First-principles data

| crystal | symmetry | functional | remark | energy relative to the C2/c structure [meV/atom] |
|---|---|---|---|---|
| cubic arsenic monosulfide (AsS) | No. 225 | PBEsol+D3 | doubtful: it includes the strain energy of another functional's geometry | 189.5 |